Calculations on Na2SrLaF8 (I-4m2) with r²SCAN yield a product of resistivity and electron mean free path along the least favourable axis of 223 ×10⁻¹⁶ Ω m² and a spin polarization of the current of -100 %.
Calculations on Hf3Zr3CoGa2 (P-62m, #189) with r²SCAN yield a product of resistivity and electron mean free path along the least favourable axis of 23.0 ×10⁻¹⁶ Ω m² and a spin polarization of the current of 16 %.